First-principles data

Crystal & System & Theory & Remark & Distance from Ga to its nearest bonded N neighbour [angstrom] & Maximum bond distance r$_{max}$(Ga–N) [angstrom] & Distance from surface Ga to the bonded S atom of the adsorbate [angstrom] \\
\hline
bare (10$\bar{1}$0) face of GaN & surface Ga atom (bonded to 3 N, and to S of the adsorbate; 0.1 Å below the adsorbate-free surface's top heavy atom) beside intact adsorbed EtSH, surface coverage 1.01 nm⁻² & r2SCAN+rVV10 & at best metastable, as a reacted form is lower & 1.85 & 1.94 & 2.46 \\